DFT results

Q: What does r²SCAN on HSE06 geometries give for Zn on C's site in C (Fd-3m) (charge -1, spin 1/2, about C3v symmetry, nucleus: C with 4 C at 1.53 to 1.55 Å, 5.28 Å from the atom with the most spin, mean of 3 alike) (remark: in a test radical the isotropic part was over 25% off the all-electron value)?
A: The ¹³C Fermi contact term a is 7.91 MHz and the ¹³C anisotropic hyperfine parameter b (A∥ = a + 2b) is 1.35 MHz.

Q: What does PBEsol on HSE06 geometries give for C on N's site next to Mg on B's site in BN (F-43m) (charge +1, spin 1/2, about C1 symmetry, nucleus: C with 3 B at 1.52 to 1.61 Å, 1 N at 1.56 Å and 1 Mg at 1.92 Å, part of the defect, 3.23 Å from the atom with the most spin) (remark: probably depends on the cell's size)?
A: The ¹³C Fermi contact term a is 0.59 MHz, the ¹³C anisotropic hyperfine parameter b (A∥ = a + 2b) is 2.82 MHz and the Voronoi spin population of the atom is 0.021 electrons.

Q: What does DFT-HSE06 give for Ru in an interstitial position (Ru_i) in 4H-SiC (P63mc) (4H polytype, charge -1, spin 1/2, about C1 symmetry, nucleus: C with 4 Si at 1.85 to 1.89 Å, 4.7 Å from the atom with the most spin)?
A: The ¹³C Fermi contact term a is 22.3 MHz, the ¹³C anisotropic hyperfine parameter b (A∥ = a + 2b) is 1.99 MHz, the Voronoi spin population of the atom is 0.020 electrons, the s-orbital spin population in the atom's PAW sphere is 0.003 electrons and the PAW-sphere p spin population of the atom is 0.010 electrons.